Computed values

Y2Ti3O9 [Pnma, No. 62] was studied in r²SCAN, where its formation energy equals -3.5 eV per atom.
Within r²SCAN+rVV10, ScMgAl2 (100) [I4/mmm, No. 139] is found to have a work function of 3.8 eV.
Within r²SCAN, cubic dicalcium silicide (temperature: 300) is found to have a lattice thermal conductivity along c at 300 K by the Boltzmann equation in r2SCAN of 8.94 W/(m K).
Within r²SCAN+rVV10, Heusler Ru2HfSn is found to have a density of 12.75 g/cm³, an energy above competing phases of -163 meV/atom and a cohesive energy of 6.60 eV/atom.
Ba2PtTiO6 [Fm-3m, No. 225] (temperature: 300) was studied in r²SCAN+U, where its lattice thermal conductivity in its best direction at 300 K by the Boltzmann equation in r2SCAN+U equals 7.34 W/(m K), its mean lattice thermal conductivity with one isotope of each element at 300 K by the Boltzmann equation in r2SCAN+U equals 7.38 W/(m K), its share of the heat-carrying phonons' scattering that is by four-phonon collisions at 300 K by the Boltzmann equation in r2SCAN+U equals 4.3 %, its free path beyond which half of the heat is carried at 300 K by the Boltzmann equation in r2SCAN+U equals 42.7 nm, its lattice thermal conductivity along a at 300 K by the Boltzmann equation in r2SCAN+U equals 7.34 W/(m K) and its lattice thermal conductivity along b at 300 K by the Boltzmann equation in r2SCAN+U equals 7.34 W/(m K).
Within r²SCAN, Ba6WO6F6 [R-3, No. 148] is found to have a bulk modulus of 74 GPa.
Within DD-r²SCANH with spin-orbit coupling, zinc cyanamide (ZnCN2) [P4_2/mmc, No. 131] is found to have an excess of the least direct gap over the band gap by DD-r2SCANH of 0.60 eV.
half-Heusler ZrRuTe was studied in r²SCAN+rVV10, where its bulk modulus equals 156 GPa.
Na5Nd4Si4O16F [I-4] was studied in r²SCAN, where its volume equals 13 Å³ per atom.
RaCd2Sb2 [Pnma, No. 62] (temperature: 600, bands: hse06, carriers: electrons, doping: 19) was studied in AMSET without the carriers' screening of phonons (r²SCAN's bands fitted to HSE06's, with spin-orbit coupling), where its Seebeck coefficient with 10¹⁹ electrons per cm³ at 600 K by AMSET equals -316 μV/K, its peak power factor with electrons at 600 K by AMSET equals 18.7 μW/(cm K²), its peak power factor with electrons at 600 K by AMSET along the best axis equals 40.9 μW/(cm K²), its ratio of the best axis's peak power factor with electrons at 600 K by AMSET to the worst axis's at that doping equals 5.5 and its peak figure of merit with electrons at 600 K for an assumed lattice equals 0.74.
Within r²SCAN, CaBi3O6 (11-23) [R-3, No. 148] (remark: perhaps lowered by a distortion) is found to have a surface energy of 0.3 J/m².
ordered Sn0.5Ge0.5Te [R3m, No. 160] was studied in HSEsol, where its calculated least direct gap equals 0.69 eV, its density equals 6.43 g/cm³ and its energy above competing phases equals 23 meV/atom.
Within Boltzmann equation in the hybrid HSE06, with Ge's mass set to 28.1, LiAlGeSi6As2 [P3m1, No. 156] (temperature: 300, mass of: Ge, mass: 28.1) is found to have a mean lattice thermal conductivity at 300 K by the Boltzmann equation in HSE06, with one element's mass changed of 28.30 W/(m K), a lattice thermal conductivity in its best direction at 300 K by the Boltzmann equation in HSE06, with one element's mass changed of 40.29 W/(m K), a lattice thermal conductivity in its worst direction at 300 K by the Boltzmann equation in HSE06, with one element's mass changed of 4.32 W/(m K), a ratio of the best direction's lattice thermal conductivity to the worst's at 300 K by the Boltzmann equation in HSE06, with one element's mass changed of 9.32, a mean lattice thermal conductivity with one isotope of each element at 300 K by the Boltzmann equation in HSE06, with one element's mass changed of 29.31 W/(m K) and a mean width of the phonons, as a share of their frequency, at 300 K by the Boltzmann equation in HSE06, with one element's mass changed of 0.54 %.
Sb2TeS2 [R-3m, No. 166] was studied in HSE, where its calculated band gap equals 1.2 eV.
CaMgScN2 [P3m1, No. 156] was studied in r²SCAN, where its formation energy equals -1.3 eV per atom.
SrO3 [Aea2] was studied in r²SCAN, where its density equals 3.95 g/cm³, its energy above competing phases equals 71 meV/atom and its cohesive energy equals 4.09 eV/atom.
SrIn2AsP [P21/m] was studied in r²SCAN+rVV10, where its formation energy equals -0.7 eV per atom.
Within r²SCAN, zinc germanate (Zn2GeO4) [I-42d, No. 122] is found to have a density of 5.27 g/cm³, an energy above competing phases of 17 meV/atom and a cohesive energy of 4.33 eV/atom. In experiments on Zn2GeO4 (hexagonal, R-3), the density is 4.82 g/cm³.
Within r²SCAN+rVV10, Mn2Sb2S5 [C2/m] is found to have a density of 4.38 g/cm³, an energy above competing phases of 73 meV/atom and a cohesive energy of 3.69 eV/atom.
CoRu3 [P-6m2, No. 187] was studied in r²SCAN, where its largest atomic moment equals 1.82 μB, its magnetisation equals 0.37 T, its size of the spin polarisation at Fermi level equals 15 % and its lead of parallel spins over the best other order equals 22 meV per magnetic atom.
Within r²SCAN, Rb10Cu2Cd3Sn3Sb2 [Cmcm] is found to have a magnetic moment of 0.0 μB per atom.
The (110) surface of alpha-CF4 [C2/c] was studied in r²SCAN+rVV10, where its surface energy equals 0.1 J/m².
Within GGA-PBEsol, CaPd [Cmcm, No. 63] is found to have a volume of 23 Å³ per atom.
chalcopyrite BeSiAs2 was studied in DD-RSH-CAM with spin-orbit coupling, where its calculated band gap equals 1.6 eV.
WBO3 [C2/c, No. 15] was studied in r²SCAN, where its formation energy equals -2.1 eV per atom.
AlTiNbO6 [P4_2nm, No. 102] was studied in HSE, where its formation energy equals -3.0 eV per atom.
Ni11BeGe4 [I4/mmm, No. 139] was studied in r²SCAN, where its magnetic moment equals 0.0 μB per atom.
GeTa8TeO25 [I-4, No. 82] was studied in HSE, where its calculated band gap equals 3.6 eV.
Within r²SCAN, Sr2Hf7O16 [R-3, No. 148] (remark: without LO-TO splitting) is found to have a highest zone-center phonon of 788 cm⁻¹.
WRu3 [P6_3/mmc, No. 194] was studied in PBEsol, at 300 K with vibrations, where its volume at 300 K with vibrations by PBEsol equals 13.96 Å³ per atom.
Within r²SCAN+rVV10, Cs2ZnSnS4 [C2/c, No. 15] (temperature: 300) is found to have a lattice thermal conductivity in its best direction at 300 K by the Boltzmann equation in r2SCAN of 0.95 W/(m K), a mean lattice thermal conductivity with one isotope of each element at 300 K by the Boltzmann equation in r2SCAN of 0.78 W/(m K), a share of the heat-carrying phonons' scattering that is by four-phonon collisions at 300 K by the Boltzmann equation in r2SCAN of 11.0 %, a free path beyond which half of the heat is carried at 300 K by the Boltzmann equation in r2SCAN of 28.9 nm, a lattice thermal conductivity along a at 300 K by the Boltzmann equation in r2SCAN of 0.95 W/(m K) and a lattice thermal conductivity along b at 300 K by the Boltzmann equation in r2SCAN of 0.92 W/(m K).
Bi2FeScO6 [Pc, No. 7] was studied in r²SCAN+U, where its largest atomic moment equals 3.93 μB, its magnetisation equals 0.00 T and its lead of parallel spins over the best other order equals -59 meV per magnetic atom.